{"formula": "Ag8Al", "sg": "I4/mmm, no. 139", "case": "(001) facet, 8.1 Å film", "xc": "HSE06", "workfunction [eV]": 4.19}
{"formula": "SrLaRu2Si2", "sg": "P4mm, no. 99", "xc": "rSCAN", "DOS near EF (about ±0.4 eV) [states/eV per atom]": 0.592}
{"formula": "FeCoNi2", "sg": "P-3m1, no. 164", "case": "(11-20) facet, 7.4 Å film", "xc": "r2SCAN+rVV10", "magnetic moment per atom [μB per atom]": 1.60}
{"formula": "Ca4Y7PbO16", "sg": "Cm", "case": "close pair", "xc": "r²SCAN", "pair interaction energy (negative = attractive) [eV]": -0.737}
{"formula": "PbAt2", "sg": "R-3m, no. 166", "case": "2D form, 3 layers", "xc": "HSE06", "calculated min. direct gap [eV]": 2.377}
{"formula": "CaScZnGa", "sg": "F-43m, no. 216", "case": "(110) facet, 12.2 Å film", "xc": "r²SCAN", "average nearest-neighbor distance [Å]": 2.902, "film thickness t from the outermost nuclear positions [Å]": 10.67, "minimum distance between any two atoms [Å]": 2.795}
{"formula": "ordered In0.25Al0.75P0.25As0.75", "sg": "P3m1, no. 156", "case": "(11-20) facet, 4.0 Å film", "xc": "r2SCAN+D3(BJ)", "CBM depth below vacuum [eV]": 3.62}
{"formula": "ordered CaZn2In0.5Ga1.5", "sg": "P-4m2, no. 115", "case": "Sn_In, 1 in 4", "xc": "HSE06", "remark": "doubtful", "energy of substitution [eV]": 0.03}